Simulation summary

Formula  Symmetry  Method  Result
LaTaGe3  P63/mmc  r2SCAN  interband ε2 (0.5 eV) 26; interband ε2 (0.75 eV) 28; interband ε2 (1 eV) 24; interband ε2 (1.25 eV) 14; interband ε2 (1.5 eV) 18; interband ε2 (2 eV) 25
Hf5Bi  Cmmm  r2SCAN  interband ε2 (3 eV) 17; interband ε2 (5 eV) 12
Mg6Rh2Pd  P-3m1  r2SCAN  interband ε2 (3 eV) 11; interband ε2 (5 eV) 4.3
Nb2Fe3Sn  P63/mmc  r2SCAN  interband ε2 (3 eV) 16; interband ε2 (5 eV) 7.8
LaNi2P2  P4/nmm  r2SCAN  interband ε2 (0.5 eV) 43; interband ε2 (0.75 eV) 45; interband ε2 (1 eV) 28; interband ε2 (1.25 eV) 17; interband ε2 (1.5 eV) 15; interband ε2 (2 eV) 15
CaPd5Au2  I4/mmm  r2SCAN  interband ε2 (0.5 eV) 93; interband ε2 (0.75 eV) 46; interband ε2 (1 eV) 31; interband ε2 (1.25 eV) 23; interband ε2 (1.5 eV) 19; interband ε2 (2 eV) 15
Ba2AgAl4Si3  P-4m2  r2SCAN  interband ε2 (0.5 eV) 64; interband ε2 (0.75 eV) 34; interband ε2 (1 eV) 28; interband ε2 (1.25 eV) 23; interband ε2 (1.5 eV) 25; interband ε2 (2 eV) 20
CrFe2Pt  I4/mmm  r2SCAN  interband ε2 (0.5 eV) 8.8; interband ε2 (0.75 eV) 9.8; interband ε2 (1 eV) 14; interband ε2 (1.25 eV) 22; interband ε2 (1.5 eV) 31; interband ε2 (2 eV) 30